Simulation summary

We ran rev-vdW-DF2 on Rh in place of one Ti atom 2.8 Å below the Si/Ti-terminated C54-TiSi2(131) surface (axes a < b < c) (remark: this method missed its lab check on pure metals) and found that its substitution energy (Rh taken from solid Rh, Ti returned to solid Ti) is 0.63 eV and its segregation energy (from the like site 4.6 Å deep, negative if this site is favored) is 0.23 eV.

We ran BEEF-vdW on rescaled rev-vdW-DF2 geometries on Pt in place of one Mo atom 4.6 Å below the Si-terminated hexagonal MoSi2(10-11) surface (remark: the same calculation in rev-vdW-DF2 missed its lab check on pure metals) and found that its substitution energy (Pt taken from solid Pt, Mo returned to solid Mo) is 1.35 eV.